Task: estimate the r2SCAN meta-GGA result for a random alloy of Ti1.476Hf0.524Cu (space group I4/mmm).
Answer: mixing energy 18.7 meV/atom, interaction parameter 0.145 eV per shared site, density 7.83 g/cm³ and volume above Vegard's law 0.4 %

Q: What does r2SCAN meta-GGA give for the random-alloy phase of Cu2ZnSi0.875Ge0.125S4 (space group No. 31)?
A: The mixing energy is 0.4 meV/atom, the interaction parameter is 0.029 eV per shared site, the density is 4.09 g/cm³ and the volume above Vegard's law is 0.0 %.

Q: What does r2SCAN meta-GGA give for a random alloy of Lu0.5In1.5Si2O7 (space group C2/m)?
A: The mixing energy is 2.7 meV/atom, the interaction parameter is 0.080 eV per shared site, the density is 5.33 g/cm³ and the volume above Vegard's law is 0.0 %.

Q: What does r²SCAN+rVV10 give for a random alloy of MoSTe (space group P63/mmc)?
A: The mixing energy is 26.3 meV/atom, the interaction parameter is 0.158 eV per shared site, the density is 6.34 g/cm³ and the volume above Vegard's law is 3.0 %.

Task: estimate the r2SCAN meta-GGA result for the random-alloy phase of MnCoSiGe (Ge content 25%) (space group No. 62).
Answer: mixing energy 1.6 meV/atom, interaction parameter 0.026 eV per shared site, net spin moment 1.33 μB/atom, density 6.92 g/cm³ and volume above Vegard's law 0.0 %

Q: What does r2SCAN meta-GGA give for a random alloy of Ga0.933B0.067P (space group P63mc)?
A: The mixing energy is 38.4 meV/atom, the interaction parameter is 1.235 eV per shared site, the density is 4.10 g/cm³ and the volume above Vegard's law is -0.1 %.

Task: estimate the r²SCAN+U result for the random-alloy phase of LuNi0.25Fe0.75O3 (space group No. 62).
Answer: mixing energy 12.5 meV/atom, interaction parameter 0.333 eV per shared site, net spin moment 0.00 μB/atom, density 8.59 g/cm³ and volume above Vegard's law 0.1 %

Q: What does r2SCAN meta-GGA give for the random-alloy phase of YGe0.5Co0.5 (space group No. 63)?
A: The mixing energy is 30.4 meV/atom, the interaction parameter is 0.243 eV per shared site, the net spin moment is 0.00 μB/atom, the density is 5.82 g/cm³ and the volume above Vegard's law is 1.3 %.

Task: estimate the r2SCAN meta-GGA result for the random-alloy phase of Cu2ZnGe0.125Sn0.875S4 (space group No. 121).
Answer: mixing energy 1.3 meV/atom, interaction parameter 0.093 eV per shared site, density 4.58 g/cm³ and volume above Vegard's law 0.0 %

Q: What does r2SCAN meta-GGA give for the random-alloy phase of Ni0.254Co0.746 (space group No. 225)?
A: The mixing energy is 10.7 meV/atom, the interaction parameter is 0.056 eV per shared site, the net spin moment is 1.55 μB/atom, the density is 9.15 g/cm³ and the volume above Vegard's law is -0.7 %.

Task: estimate the r2SCAN meta-GGA result for a random alloy of Mg1.476Pd0.524Si (space group Fm-3m) (remark: The cell didn't keep the structure that is given, since its atoms moved up to 1.1 Å from their sites, so its values are those of a distorted form).
Answer: mixing energy 88.5 meV/atom, interaction parameter 0.687 eV per shared site, net spin moment 0.00 μB/atom, density 3.40 g/cm³ and volume above Vegard's law -0.3 %

Q: What does r²SCAN+rVV10 give for the random-alloy phase of Hf0.259Ti0.741Se2 (space group No. 164)?
A: The mixing energy is 10.3 meV/atom, the interaction parameter is 0.161 eV per shared site, the density is 5.79 g/cm³ and the volume above Vegard's law is 0.3 %.

Task: estimate the r2SCAN meta-GGA result for the random-alloy phase of (Mg0.9285Mn0.0715)2Si (space group No. 225).
Answer: mixing energy 13.1 meV/atom, interaction parameter 0.295 eV per shared site, density 2.14 g/cm³ and volume above Vegard's law 0.4 %

Task: estimate the r²SCAN+U result for the random-alloy phase of V0.5Ti0.5O2 (space group No. 12).
Answer: mixing energy 10.5 meV/atom, interaction parameter 0.126 eV per shared site, net spin moment 0.17 μB/atom, density 3.85 g/cm³ and volume above Vegard's law 0.4 %

Q: What does r²SCAN+rVV10 give for the random-alloy phase of ZnSnSbP (space group No. 122)?
A: The mixing energy is 40.9 meV/atom, the interaction parameter is 0.328 eV per shared site, the density is 5.29 g/cm³ and the volume above Vegard's law is -0.2 %.

Q: What does r2SCAN meta-GGA give for the random-alloy phase of La0.75Y0.25ScO3 (space group No. 62)?
A: The mixing energy is 8.6 meV/atom, the interaction parameter is 0.229 eV per shared site, the density is 5.57 g/cm³ and the volume above Vegard's law is 0.2 %.

Q: What does r²SCAN+rVV10 give for the random-alloy phase of Cd0.938Sr0.062S (space group No. 186)?
A: The mixing energy is 17.0 meV/atom, the interaction parameter is 0.582 eV per shared site, the density is 4.65 g/cm³ and the volume above Vegard's law is -0.2 %.

Task: estimate the r2SCAN meta-GGA result for the random-alloy phase of Zr5Pt2.25Ir0.75 (space group No. 193).
Answer: mixing energy -9.4 meV/atom, interaction parameter -0.134 eV per shared site, density 10.87 g/cm³ and volume above Vegard's law 0.5 %

Q: What does r²SCAN+rVV10 give for the random-alloy phase of Cd0.125Mg0.875GeAs2 (space group No. 122)?
A: The mixing energy is -0.2 meV/atom, the interaction parameter is -0.006 eV per shared site, the density is 4.37 g/cm³ and the volume above Vegard's law is 0.0 %.

Task: estimate the r²SCAN+U result for the random-alloy phase of YV0.375Al0.625O3 (space group No. 62).
Answer: mixing energy 10.0 meV/atom, interaction parameter 0.213 eV per shared site, net spin moment 0.15 μB/atom, density 5.41 g/cm³ and volume above Vegard's law 0.3 %

Q: What does r²SCAN+U give for the random-alloy phase of Y2Mo1.5Mn0.5O7 (space group No. 227)?
A: The mixing energy is -6.6 meV/atom, the interaction parameter is -0.195 eV per shared site, the net spin moment is 0.41 μB/atom, the density is 5.70 g/cm³ and the volume above Vegard's law is 1.3 %.

Q: What does r²SCAN+rVV10 give for the random-alloy phase of Ti0.9Zr0.1S3 (space group No. 11)?
A: The mixing energy is 3.2 meV/atom, the interaction parameter is 0.142 eV per shared site, the density is 3.27 g/cm³ and the volume above Vegard's law is 0.3 %.

Task: estimate the r2SCAN meta-GGA result for the random-alloy phase of Pd0.254Al0.746 (space group No. 225).
Answer: mixing energy -408.2 meV/atom, interaction parameter -2.154 eV per shared site, net spin moment 0.00 μB/atom, density 5.18 g/cm³ and volume above Vegard's law -3.5 %

Task: estimate the r²SCAN+rVV10 result for the random-alloy phase of AgIn0.35Ga0.65Te2 (space group No. 122).
Answer: mixing energy 2.9 meV/atom, interaction parameter 0.051 eV per shared site, density 5.96 g/cm³ and volume above Vegard's law 0.0 %